First-principles data

With hybrid DFT (HSE06), we obtain for Heusler AlCo2Nb(110) in Fm-3m (film 6.3 angstroms in thickness) a density of states within about 0.2 eV of the Fermi level of 0.329 states/eV per atom, a spin polarisation near the Fermi level of 51.46 % and a largest spin moment on one atom of 1.518 μB.
With DFT (r2SCAN), we obtain for the (11-20) surface of Co2NiAl3 intermetallic in P3m1 (film 6.7 angstroms in thickness) a density of states within about 0.2 eV of the Fermi level of 0.554 states/eV per atom, a spin polarisation near the Fermi level of -32.35 % and a largest spin moment on one atom of 1.944 μB.
Calculations on the (001) surface of Mg2YPd intermetallic in Cmcm (film 4.1 angstroms in thickness) with DFT (r2SCAN) yield a density of states within about 0.2 eV of the Fermi level of 0.881 states/eV per atom.
Calculations on MgLa3Al intermetallic in Cmcm with DFT (r2SCAN) yield a density of states within about 0.2 eV of the Fermi level of 0.910 states/eV per atom.
With r2SCAN+SOC, we obtain for the (010) surface of platinum boride Pt2B in Pnnm (film 8.4 angstroms in thickness) (remark: doubtful) a density of states within about 0.2 eV of the Fermi level of 0.309 states/eV per atom.
With DFT (r2SCAN), we obtain for the (001) surface of Pd2Ag5 intermetallic in C2/c (film 3.7 angstroms in thickness) a density of states within about 0.2 eV of the Fermi level of 0.415 states/eV per atom.
Calculations on the (10-11) surface of Ir2Cu3 intermetallic in R-3m (film 6.9 angstroms in thickness) with SOGGA yield a density of states within about 0.2 eV of the Fermi level of 0.741 states/eV per atom.
Calculations on the (001) surface of strontium ruthenium lead oxide SrRuPb2O6 in P2_1/c (film 16.6 angstroms in thickness) with DFT (PBEsol) yield a density of states within about 0.2 eV of the Fermi level of 0.354 states/eV per atom, a spin polarisation near the Fermi level of 0.60 % and a largest spin moment on one atom of 1.019 μB.
Calculations on the (11-20) surface of titanium aluminum carbide Ti2AlC in R3m (film 9.1 angstroms in thickness) with EV93 yield a density of states within about 0.2 eV of the Fermi level of 0.751 states/eV per atom.
With r2SCAN+SOC, we obtain for the (010) surface of Au3AgSn2 in Cmcm (7.6 Å film) a density of states within about 0.2 eV of the Fermi level of 0.378 states/eV per atom.
Calculations on the (11-20) surface of niobium molybdenum nitride NbMoN2 in P6_3/mmc (film 5.8 angstroms in thickness) with DFT-LDA yield a density of states within about 0.2 eV of the Fermi level of 0.465 states/eV per atom.
Calculations on the (10-10) surface of strontium yttrium sulfide Sr2YS3 in P-3m1 (film 10.5 angstroms in thickness) with DFT (r2SCAN) yield a density of states within about 0.2 eV of the Fermi level of 0.392 states/eV per atom.
With hybrid DFT (HSE06), we obtain for Al3Au2Hf2IrZr in Amm2 a density of states within about 0.2 eV of the Fermi level of 0.379 states/eV per atom.
With MS-B86bl, we obtain for the (11-20) surface of TiAuAl intermetallic in P-6m2 (film 4.3 angstroms in thickness) (remark: doubtful) a density of states within about 0.2 eV of the Fermi level of 1.273 states/eV per atom.
Calculations on the (110) surface of IrCoGa2 intermetallic in P4/mmm (film 6.3 angstroms in thickness) with HISS yield a density of states within about 0.2 eV of the Fermi level of 0.251 states/eV per atom, a spin polarisation near the Fermi level of -2.75 % and a largest spin moment on one atom of 1.852 μB.
Calculations on the holmium cobalt germanide HoCoGe2 in Cmcm with N12 yield a density of states within about 0.2 eV of the Fermi level of 1.153 states/eV per atom, a spin polarisation near the Fermi level of -53.25 % and a largest spin moment on one atom of 3.434 μB.